DFT results

compound & space group & system & functional & remark & E$_{f}$ [eV] \\
\hline
TaNb2WP4 & Pmm2 & neutral Nb-on-W antisite, 32-atom cell, from the pure elements & PBEsol & - & -1.25 \\
HfPbK$_{2}$Se$_{4}$ & P2/m & neutral vacant K site (Va$_{\mathrm{K}}$) (site 1 of 2), 32-atom supercell, elemental reference states & LDA & doubtful: it includes the strain energy of another functional's geometry & 2.68 \\
Ir$_{9}$Ta$_{2}$Zr & P4/mmm & neutral vacant Ir site (Va$_{\mathrm{Ir}}$) (site 3 of 4), 24-atom supercell, elemental reference states & PBEsol & - & 3.53 \\
GaBAsSb & Pmm2 & neutral Ga-on-Sb antisite (Ga$_{\mathrm{Sb}}$), 32-atom supercell, elemental reference states & r²SCAN+SOC & - & -0.16 \\
NbPt3 & I4/mmm & neutral Pt vacancy (site 1 of 2), 36-atom cell, Pt-rich & r2SCAN & - & 1.38 \\
Sc4AuZnGa2 & R-3m & neutral Ga vacancy, 32-atom cell, from the pure elements & r2SCAN & - & 1.98 \\
CuFe$_{2}$Sc$_{5}$ & Fmmm & neutral vacant Fe site (Va$_{\mathrm{Fe}}$), 32-atom supercell, elemental reference states & HSE06 & doubtful: it includes the strain energy of another functional's geometry & -1.53 \\
Zn$_{5}$Cd$_{3}$S$_{5}$Se$_{3}$ & P1 & neutral S-on-Se antisite (S$_{\mathrm{Se}}$) (next to 3 Cd and 1 Zn), 32-atom supercell, elemental reference states & HSE06 & - & -0.21 \\